r2SCAN predicts that SiW2 (P4/nmm, no. 129) has a shear modulus of 177 GPa and a Young's modulus of 439 GPa.

r2SCAN gives Hf2NSn2 (P-3m1, no. 164) an energy of formation of -0.75 eV per atom.